[PBEsol on HSE06 geometries] hexagonal BN, Be incorporated on the B sublattice (Be_B), at the measured lattice, charge 0, spin 1/2, about C2v symmetry, nucleus: N with 3 B at 1.44 to 1.45 Å, 2.45 Å from the atom with the most spin, mean of 2 alike: ¹⁴N isotropic hyperfine coupling constant = 0.70 MHz, axial part b of the ¹⁴N hyperfine interaction (A∥ = a_iso + 2b) = 1.94 MHz, ¹⁴N NQCC = -0.57 MHz, spin-up minus spin-down electron count in the atom's Voronoi cell = 0.038 electrons
[PBEsol on HSE06 geometries] GaN, As incorporated on the N sublattice complexed with Li incorporated on the Ga sublattice (As_N–Li_Ga), charge +1, spin 1/2, about C1 symmetry, nucleus: N with 3 Ga at 1.89 to 1.91 Å and 1 Li at 1.93 Å, 2.84 Å from the atom with the most spin (remark: a lower, rearranged state exists): ¹⁴N isotropic hyperfine coupling constant = 13.7 MHz, axial part b of the ¹⁴N hyperfine interaction (A∥ = a_iso + 2b) = 5.06 MHz, ¹⁴N NQCC = -1.28 MHz, spin-up minus spin-down electron count in the atom's Voronoi cell = 0.105 electrons